DFT results

Q: What does PBEsol ΔSCF on r²SCAN+rVV10 geometries give for a C atom (bonded to 3 H and B; one of 3 alike) of intact adsorbed BMe3 on non-crystalline HfO2 carrying 6.7 OH per nm² of surface (adsorbed at a surface density of 0.84 × 10¹⁴ per cm²) (remark: its lab check passed, but had no case like this; one small patch, and a learned potential made the glass)?
A: The C 1s BE (vs. E_vac of the adsorbate-free surface, one-point calibration to experiment) is 287.50 eV.

Q: What does PBEsol ΔSCF on r²SCAN+rVV10 geometries give for a C atom (in C4H10AlO; bonded to 3 H and Al) of the adsorbed product of the step AlMe2(OiPr) → AlMe(OiPr)* + Me* on uncovered (111) face of iridium (adsorbed at a surface density of 0.98 × 10¹⁴ per cm²) (remark: its lab check passed, but had no case like this; the product may have lower forms)?
A: The C 1s BE (vs. E_F, one-point calibration to experiment) is 283.15 eV.

Q: What does r²SCAN ΔSCF on r²SCAN+rVV10 geometries give for a C atom (bonded to 2 C and N) of intact adsorbed aniline on bare In0.5Ga0.5As(110) (coverage 0.69 per nm²) (remark: its lab check passed, but had no case like this; the alloy is an ordered stand-in; less sure, as electrons probably drifted into a level that the hole pulls down)?
A: The C 1s BE (vs. E_vac of the adsorbate-free surface, one-point calibration to experiment) is 291.02 eV.

Task: estimate the r²SCAN ΔSCF on r²SCAN+rVV10 geometries result for a C atom (bonded to 3 H and C; C-C 1.52 Å; one of 8 alike) of intact adsorbed Ta(NtBu)(NEt2)3 on clean α-Al2O3(0001) (adsorbed at a surface density of 0.73 × 10¹⁴ per cm²) (remark: its lab check passed, but had no case like this; partly dissociated, with a bond stretched by over 18%).
Answer: C 1s BE (vs. E_vac of the adsorbate-free surface, one-point calibration to experiment) 289.79 eV

Q: What does PBEsol ΔSCF on r²SCAN+rVV10 geometries give for a C atom (in C2H5S; bonded to 3 H and C) of reacted EtSH (split into C2H5S (on La) and H (on O)) on bare (0001)-oriented slab of hexagonal La2O3 (adsorbed at a surface density of 0.83 × 10¹⁴ per cm²) (remark: its lab check passed, but had no case like this; other products may be lower; a little less sure, as it converged slowly)?
A: The C 1s BE (vs. E_vac of the adsorbate-free surface, one-point calibration to experiment) is 289.44 eV.

Q: What does RPBE ΔSCF on r²SCAN+rVV10 geometries give for a C atom (in C2H6N; bonded to 3 H and N; one of 2 alike) of the adsorbed product of the step SiMe3(NMe2) → SiMe3* + NMe2* on uncovered (111) face of rhodium (adsorbed at a surface density of 1.01 × 10¹⁴ per cm²) (remark: its lab check passed, but had no case like this; the product may have lower forms)?
A: The C 1s BE (vs. E_F, one-point calibration to experiment) is 285.02 eV.

Task: estimate the r²SCAN ΔSCF on r²SCAN+rVV10 geometries result for a C atom (bonded to 3 H and C; one of 2 alike) of intact adsorbed ZnEt2 on hydroxylated monoclinic ZrO2(-111) surface (4.5 bridging OH/nm²) (adsorbed at a surface density of 0.75 × 10¹⁴ per cm²) (remark: its lab check passed, but had no case like this; a bond of the surface opens).
Answer: C 1s BE (vs. E_vac of the adsorbate-free surface, one-point calibration to experiment) 288.96 eV

Q: What does HSE06 ΔSCF on r²SCAN+rVV10 geometries give for a C atom (bonded to H, 2 C and Sc; C-C 1.42 Å, C-Sc 2.46 Å; one of 8 alike) of intact adsorbed Sc(MeCp)3 on α-cristobalite SiO2(101) with 4.9 Q³ silanols/nm² (adsorbed at a surface density of 0.61 × 10¹⁴ per cm²) (remark: its lab check passed, but had no case like this; partly dissociated, with a bond stretched by over 18%)?
A: The C 1s BE (vs. E_vac of the adsorbate-free surface, one-point calibration to experiment) is 289.21 eV.

Task: estimate the PBEsol ΔSCF on r²SCAN+rVV10 geometries result for a C atom (bonded to H and 2 C; C-C 1.36 to 1.49 Å) of intact adsorbed aniline on bare Si(111), with adatoms and rest atoms (2×2) (coverage 0.65 per nm²) (remark: the real surface's full reconstruction is left out).
Answer: C 1s BE (vs. E_vac of the adsorbate-free surface, one-point calibration to experiment) 288.46 eV

Q: What does PBEsol ΔSCF on r²SCAN+rVV10 geometries give for a C atom (bonded to 3 H and Zn; one of 2 alike) of intact adsorbed ZnMe2 on uncovered (0001) face of ruthenium (adsorbed at a surface density of 0.99 × 10¹⁴ per cm²) (remark: its lab check passed, but had no case like this; at best metastable, as a reacted form is lower)?
A: The C 1s BE (vs. E_F, one-point calibration to experiment) is 283.31 eV.

Task: estimate the PBEsol ΔSCF on r²SCAN+rVV10 geometries result for a C atom (bonded to 3 H and C; one of 2 alike) of intact adsorbed Hf(MeCp)2Me(OMe) on bare Mo(110) (coverage 0.65 per nm²) (remark: its lab check passed, but had no case like this; partly dissociated, with a bond stretched by over 18%; at best metastable, as a reacted form is lower).
Answer: C 1s BE (vs. E_F, one-point calibration to experiment) 285.01 eV

Q: What does r²SCAN ΔSCF on r²SCAN+rVV10 geometries give for a C atom (bonded to 2 H and C, and to Ta of the surface; one of 2 alike) of intact adsorbed C2H4 on distorted cubic TaN(100) without adsorbates (adsorbed at a surface density of 0.65 × 10¹⁴ per cm²) (remark: its lab check passed, but had no case like this; the thin slab distorts; the surface is metastable, as it has a lower form; the slab is probably too thin, so it may be 0.4 eV off)?
A: The C 1s BE (vs. E_F, one-point calibration to experiment) is 283.18 eV.